Calculated properties

We ran HSE06 on a nitrogen atom occupying an oxygen lattice site adjacent to a tin atom occupying a hafnium lattice site in monoclinic HfO₂ and found that its net magnetic moment of the defect with charge +4 is 1 Bohr magnetons, its net magnetic moment of the defect with charge +2 is 1 Bohr magnetons, its net magnetic moment of the defect with charge +1 is 0 Bohr magnetons and its net magnetic moment of the defect with charge -1 is 0 Bohr magnetons.